DFT results

Q: What does rev-vdW-DF2 give for adsorbed AlClI2 on Al-terminated Al3Ta(110)?
A: The zero-point energy change on adsorption is 0.01 eV, the net Bader charge on the adsorbate is -0.98 e, the work function change on adsorption (one adsorbate per 1.4 nm²) is 0.34 eV and the highest harmonic wavenumber of the adsorbate is 321 cm-1.

Task: estimate the rev-vdW-DF2 result for MoOBr3 adsorbed on Mo(321) (remark: some starts fell apart, so it may be short-lived).
Answer: zero-point energy change on adsorption 0.01 eV, net Bader charge on the adsorbate -1.79 e, work function change on adsorption (one adsorbate per 1.11 nm²) 0.09 eV and highest harmonic wavenumber of the adsorbate 511 cm-1

Q: What does rev-vdW-DF2 give for adsorbed IrF5 on the Si-terminated (011) facet of IrSi (axes chosen so that b < a < c) (remark: some starts fell apart, so it may be short-lived)?
A: The zero-point energy change on adsorption is 0.01 eV, the net Bader charge on the adsorbate is -1.86 e, the work function change on adsorption (one adsorbate per 1.57 nm²) is 1.07 eV and the highest harmonic wavenumber of the adsorbate is 556 cm-1.

Q: What does rev-vdW-DF2 give for cyclo[CH2CH2CH2CH2CH2CH2](ads) on Ni(111)?
A: The zero-point energy change on adsorption is -0.06 eV, the net Bader charge on the adsorbate is 0.00 e, the work function change on adsorption (one adsorbate per 0.85 nm²) is -0.73 eV and the highest harmonic wavenumber of the adsorbate is 2960 cm-1.